First-principles data

| compound | symmetry | system | theory | plasma energy of the free electrons [eV] |
|---|---|---|---|---|
| Ta3Ru2Pt | #51 | - | r2SCAN, from the optical spectrum | 4.41 |
| Sr2Ca2Pd | #123 | - | r2SCAN, from the optical spectrum | 3.26 |
| ScRuP | P-62m | wavelength: 633, thickness: 10 | r2SCAN+rVV10, from the optical spectrum | 4.13 |
| Li3Cu2P2 | #156 | - | r2SCAN, from the optical spectrum | 4.27 |
| YCI | #12 | wavelength: 633, thickness: 10 | PBEsol, from the optical spectrum | 2.80 |
| BaSrZn | #107 | wavelength: 633, thickness: 10 | PBE, from the optical spectrum | 3.37 |
| Ni4Zn3Ge5 | P-43m | wavelength: 633, thickness: 10 | PBEsol, from the optical spectrum | 6.56 |
| ZrBi | #63 | - | r2SCAN+rVV10, from the optical spectrum | 2.19 |
| Hf2TiN2Cl2 | #160 | - | r2SCAN+rVV10, from the optical spectrum | 2.38 |
| Ca2MgCd2 | #127 | - | r2SCAN, from the optical spectrum | 5.35 |
| BaMgBi2 | #139 | wavelength: 633, thickness: 10 | r2SCAN, from the optical spectrum | 3.16 |
| PtZn4Tl6S4 | P3m1 | - | r2SCAN, from the optical spectrum | 3.41 |
| Mg4Cd2In2Te | #164 | - | r2SCAN, from the optical spectrum | 5.16 |
| BaGaSn | #194 | wavelength: 1064, thickness: 10 | PBEsol, from the optical spectrum | 3.86 |
| CuSe | #129 | - | r2SCAN+rVV10, from the optical spectrum | 4.83 |
| Mg5Hg4Sb | #123 | - | r2SCAN+rVV10, from the optical spectrum | 8.36 |